Calculated properties

Pb2O3, (001)-oriented film, approx. thickness 9 Å, Ge instead of the outermost Pb by GGA-PBEsol → computed bandgap energy 0.17 eV